DFT results

Formula & Symmetry & System & Theory & Result \\
\hline
LiAgIn2Se4 & No. 42 & - & sX-LDA & theoretical Eg 1.26 eV \\
GaAl3B2N6 & No. 156 & P = 2.5 GPa & r2SCAN meta-GGA & unit-cell parameter a 2.947 angstrom; cell length c 14.40 angstrom; crystal density 3.930 g cm⁻³; mean nearest-neighbour distance 1.720 angstrom; shortest center-to-vertex distance in the N coordination polyhedron 1.510 angstrom; longest N bond length in the first coordination shell 1.938 angstrom \\
Sn2GeSi5 & No. 35 & - & SevenNet-0 (machine-learned potential) & frequency of the lowest Γ-point optical mode (negative values denote imaginary frequencies) 81.07 cm^-1 \\
GaB2As3 & No. 186 & +0.5% (0001) biaxial strain & TM & mean density of states in a window of roughly ±0.4 eV centred on EF 0.079 states/eV per atom \\